compound	symmetry	system	theory	result
aluminum monotelluride (AlTe)	C2/m, no. 12	nanosheet, 1 layer	r2SCAN+D3(BJ)	valence band maximum below the vacuum level 5.20 eV
InAg3	C2/m, no. 12	neutral Ag-site vacancy (site 3 of 3), 32-atom cell	HISS	density of states within about 0.4 eV of the Fermi energy 0.267 states/eV per atom